{"compound": "Na2LiClBr2", "space_group": "P3m1", "method": "HSE06@PBE", "calculated min. direct gap [eV]": 5.385}